DFT results

Formula & Space group & Method & Result \\
\hline
Mn$_4$O$_7$F & #9 & r2SCAN+U & Mn 3d orbital occupancy per atom 4.8; occupied Mn 3d band centre relative to the VBM -4.50 eV; O 2p orbital occupancy per atom 4.9; occupied O 2p band centre relative to the VBM -3.69 eV; F 2p orbital occupancy per atom 5.6; occupied F 2p band centre relative to the VBM -5.90 eV \\
TaNi$_9$Al$_2$ & #123 & r²SCAN & Ta-site V$_{zz}$ 2.47 ×10²¹ V/m²; EFG asymmetry (Ta) 0.00; magnitude of C$_Q$(Ta) 189 MHz; highest ν$_{NQR}$(Ta) 40.6 MHz; Al-site V$_{zz}$ 0.04 ×10²¹ V/m²; EFG asymmetry (Al) 0.00 \\